free-standing wurtzite (P6_3mc) AlN(0001) slab with 7 cation layers, 2×2 cell, with 3 × (OH⁻ added on the positive face and H⁺ added on the negative face), doped with 1 Lu for Al per 33 Å² cell, dopants in the outermost cation layer at the polarization's positive face by PBEsol on r2SCAN+rVV10 geometries (remark: not checked against measurements; includes a lasting rearrangement of the host) -> solution energy (taking up rock-salt LuN and giving off wurtzite AlN) -0.723 eV per Lu
isolated slab with 6 metal-atom layers built from bulk P21/c ZrO₂ in the (-111) orientation, bare, doped with 2 Lu for Zr and 1 O vacancy per 44 Å² cell, dopants in the second cation layer by PBEsol on r2SCAN+rVV10 geometries (remark: not checked against measurements; includes a move of the O vacancy to the surface) -> Lu dopant solution energy vs. bixbyite Lu₂O₃ taken in and monoclinic ZrO₂ expelled 0.144 eV per Lu, ΔE_vac(doped) − ΔE_vac(undoped) with ΔE_vac taken as dopant-side face minus far face -0.66 eV